Simulation summary

At the HSE06@PBE level, hexagonal lutetium sesquioxide(0001) (film 17.2 angstroms in thickness) shows an electron affinity (EA) of 2.28 eV. When Lu2O3 (Ia-3) is measured, the electron affinity is 2 eV. According to PET-MAD-S 1.6 (machine-learned potential), the (100) surface of Si3CGe2 (I-4m2) (5.5 Å film, hydrogen-capped) has an E$_{surf}$ with the bulk solid and H$_2$ molecules as reference states of -0.043 J/m^2. According to DFT-PBEsol, a neutral N vacancy in sinoite (disilicon dinitride oxide) (supercell of 30 atoms) has a total magnetic moment per cell of 1 μ_B and a largest atomic spin magnetic moment of 0.051 μ_B. At the HSE06@PBE level, orthorhombic BaI2 (Pnma) shows a calculated min. direct gap of 4.425 eV. According to DFT-HSE06, PbSn$_4$Se$_5$(100) (I4/mmm) (film 8.6 angstroms in thickness) has an electron affinity (EA) of 3.62 eV. At the optB88-vdW level, indium metal (P6$_3$/mmc) shows an electronic DOS in a window of about ±0.2 eV centered on the Fermi energy of 0.449 states/eV per atom and a ⟨v$_F$⟩ of 10.34 10⁵ m/s. According to MEAM (force field), MnFe$_6$ (C2/m) has a mean atomic volume of 11.9 A^3/atom. At the PBE+D3(BJ) level, substitutional Ge on the In site (next to 1 Ga and 3 S) in In$_3$GaSe$_2$S$_2$ (P3m1) (doped with 16.7% germanium) shows a calculated energy of the lowest unoccupied state relative to the highest occupied state of 0.000 eV and a calculated largest energy gap near the Fermi level of 0.203 eV. At the DFT-PBEsol level, Mg$_3$Cu$_2$Ag$_3$ (C222) shows an avg. distance from Ag to its 12 NNs of 2.835 Å. According to HSE06@PBE, the (001) face of thenardite (disodium sulfate) (film 12.5 angstroms in thickness) has an electron affinity (EA) of 1.91 eV. At the DFT-PBEsol level, the (010) surface of NiSb2 (Pnnm) (9.4 Å film) shows a work function Φ of 4.60 eV. According to DFT-r2SCAN, Ta$_2$NbSi$_6$ (C222) has a unit-cell parameter a of 4.786 Å, a cell parameter along the b axis of 8.290 Å, a c lattice constant of 6.562 Å, a theoretical density of 7.951 g/cc, a mean distance to the closest neighbouring atom of 2.568 Å and a minimum interatomic distance of 2.550 Å.